With RPBE on rescaled r2SCAN geometries, we obtain for a pair of substitutional molybdenum (replacing ruthenium) and interstitial hydrogen atoms in Ru in P63/mmc, No. 194 (96-site supercell, pair separation 3.31 Å, 3 common host neighbors, H coordinated by 6 Ru) (remark: not checked against measurements) an E_b (positive if bound) of 0.018 eV.
With PBEsol on rescaled r2SCAN geometries, we obtain for the N_i–S_Mo defect pair in Mo in Im-3m, No. 229 (108-site supercell, pair distance 2.40 Å, no shared host neighbors, N coordinated to 5 Mo) (remark: not checked against measurements; the interaction reaches far, so further shells and periodic images may matter) an E_b (positive if bound) of 0.993 eV.
With RPBE on rescaled r2SCAN geometries, we obtain for the Cu-O pair (Cu on Al's site and interstitial O) in Al in Fm-3m (108-site supercell, 3.33 Å apart, sharing 2 host neighbours, O beside 4 Al) (remark: not checked against measurements; may not be converged with the k-mesh) an E_b (positive if bound) of 0.012 eV.